Within PBE, a (11-20)-oriented surface of IrNi$_{3}$ (space group R-3m) (slab thickness = 6.5 Å) is found to have a vacuum work function of 4.57 eV. Within PBEsol, a C-for-P substitution (C$_\text{P}$) in molybdenum monophosphide (space group P6$_{3}$/mmc) (25% C doping) is found to have a near-Fermi-level density of states (DOS, window half-width ≈ 0.4 eV) of 0.423 states/eV per atom. Within r2SCAN, Hf3ZrN4 (space group Cm) is found to have a near-Fermi-level density of states (DOS, window half-width ≈ 0.4 eV) of 0.240 states/eV per atom. A (111)-oriented surface of β-elemental thallium (slab thickness = 5.7 Å) was studied in PBE (remark: doubtful), where its near-Fermi-level density of states (DOS, window half-width ≈ 0.2 eV) equals 0.575 states/eV per atom. A (010)-oriented surface of SnGe$_{2}$STe$_{2}$ (space group Cm) (slab thickness = 6.3 Å) was studied in PBE0@PBE, where its electron affinity equals 3.72 eV. Within PBE, a (001)-oriented surface of Y$_{5}$Ru$_{2}$ (space group C2/c) (slab thickness = 3.6 Å) (remark: doubtful: it includes the strain energy of another functional's geometry) is found to have a surface energy σ of 1.25 J m⁻². A (110)-oriented surface of Co$_{2}$FeSi (space group Fm-3m) (slab thickness = 7.8 Å) was studied in PBE, where its vacuum work function equals 4.83 eV. The (100) surface of NaAlGe (space group P4/nmm) (6.3 Å film) was studied in PBEsol, where its calculated E$_{g}$ equals 0.00 eV. K$_{4}$HgAs$_{2}$ (space group R-3m) was studied in PBE0@PBE, where its calculated E$_{g}$ equals 2.02 eV. A neutral In interstitial in wurtzite InAs (space group P63mc) (under -3% of biaxial strain in the (0001) plane, 36-atom cell, In-rich) was studied in PBE (remark: doubtful), where its E$_{form}$ equals 2.25 eV. Within PBE+D3(BJ), a two-dimensional crystal of BiSbS$_{3}$ (space group Cm) (1L nanosheet) is found to have an average nearest-neighbor distance of 2.698 Å, a geometric thickness (center to center of the outermost atoms) of 6.576 Å, an a of 6.826 Å and a b-axis length of 11.82 Å. An Al-for-Zn substitution (Al$_\text{Zn}$) (site 3 of 3) in Zn$_{3}$In$_{2}$S$_{6}$ (space group P3m1) (sublattice concentration 1/9) was studied in vdW-DF-cx (remark: doubtful), where its total spin magnetic moment of the cell equals 0.001 Bohr magnetons and its maximum atom-resolved spin moment equals 0.000 Bohr magnetons. CoNi$_{2}$Al$_{2}$ (space group Imm2) was studied in SevenNet-0 (machine-learned potential) (remark: doubtful: it relaxed to a cell whose proportions differ from the given one's by over 8%), where its lowest Γ-point phonon frequency excluding acoustic modes (imaginary reported as negative) equals 135.5 cm^-1. Cr substituting for Sn in ilmenite-type MnSnO3 (space group R-3) (1 in 8) was studied in r2SCAN, where its ΔE$_{sub}$ equals -0.98 eV. A (110)-oriented surface of zinc-blende boron monophosphide (space group F-43m) (slab thickness = 16.0 Å) was studied in PET-MAD-S 1.6 (machine-learned potential), where its surface energy σ equals 2.13 J m⁻². A Co-for-Fe substitution (Co$_\text{Fe}$) in BaFe$_{2}$Al$_{9}$ (space group P6/mmm) (sublattice concentration 1/4) was studied in PBEsol, where its near-Fermi-level density of states (DOS, window half-width ≈ 0.4 eV) equals 0.496 states/eV per atom. Cd substituting for Ag in AgAlSe2 (space group I212121) (under -1.5% of biaxial strain in the (100) plane, 1 in 8) was studied in PBE, where its a equals 5.938 Å, its b-axis length equals 6.225 Å, its unit-cell edge length c equals 10.96 Å, its mean dopant–neighbour distance over the 4 closest atoms equals 2.737 Å and its relative change in volume per atom equals 1.333 %. SnGeSi2O8 (space group C2) was studied in r2SCAN, where its E$_{f}$ equals -2.29 eV per atom. Within PBE+D3, the (11-20) surface of Al2NP (space group R3m) (5.2 Å film) (remark: doubtful: it includes the strain energy of another functional's geometry) is found to have a surface energy σ of 0.98 J m⁻². Within LDA, a two-dimensional crystal of Ge$_{2}$SeTe (space group P2$_{1}$/m) (2 monolayers) is found to have an E$_{vac}$ − E$_{VBM}$ of 4.58 eV. Within r2SCAN+D3(BJ), a (100)-oriented surface of SnSi$_{4}$CGe$_{4}$ (space group Imm2) (slab thickness = 3.8 Å) (remark: doubtful) is found to have a vacuum work function of 4.51 eV. Within MACE-MPA-0 (machine-learned potential), a (10-10)-oriented surface of hexagonal Laves phase ZrOs$_{2}$ (slab thickness = 9.0 Å) is found to have a surface energy σ of 2.41 J m⁻². Within PET-OMAD-S (machine-learned potential), Cd₄Zn₂SeSTe₄ (space group C2) is found to have a polycrystalline transverse sound velocity of 1.691 km/s and a θ$_{D}$^el of 183.4 K. Ga$_{2}$AlAsSb$_{2}$ (space group F222) was studied in LDA, where its near-Fermi-level density of states (DOS, window half-width ≈ 0.4 eV) equals 0.373 states/eV per atom. Within vdW-DF-C09, a (001)-oriented surface of RuCo$_{4}$ (space group C2/m) (slab thickness = 10.5 Å) is found to have a magnetic moment per atom of 1.09 μB per atom. Within r2SCAN, a neutral Pb vacancy in PbSi2C3 (space group P63mc) (36-atom cell, from the pure elements) (remark: doubtful: it includes the strain energy of another functional's geometry) is found to have an E$_{form}$ of -0.43 eV. Within LDA, a neutral Si-on-Ge antisite defect (Si$_\text{Ge}$) in GeSi$_{3}$ (space group P3m1) (germanium-rich, 36 atoms/cell) (remark: doubtful: it includes the strain energy of another functional's geometry) is found to have an E$_{form}$ of -0.05 eV. A Cu-for-Be substitution (Cu$_\text{Be}$) in BeZnO$_{2}$ (space group P3m1) (sublattice concentration 1/9) was studied in PBE, where its calculated widest gap in the density of states around E$_{F}$ equals 1.519 eV and its calculated HOMO-LUMO gap equals 0.165 eV. Within revTPSS, a two-dimensional crystal of tungsten(IV) sulfide is found to have an E$_{vac}$ − E$_{VBM}$ of 5.75 eV. Within PET-OMAD-S (machine-learned potential), Lu$_{4}$SeS$_{3}$ (space group Pm-3m) is found to have an incompressibility of 57 GPa. Within r2SCAN, a Hg-for-Al substitution (Hg$_\text{Al}$) in L21 NbRu$_{2}$Al (sublattice concentration 1/8) is found to have an a of 6.181 Å, a mean dopant–neighbour distance over the 8 closest atoms of 2.760 Å and a relative change in volume per atom of 1.273 %. A (0001)-oriented surface of Cu$_{3}$Sn (space group P6$_{3}$/mmc) (slab thickness = 4.3 Å) was studied in r2SCAN, where its surface energy σ equals 1.04 J m⁻².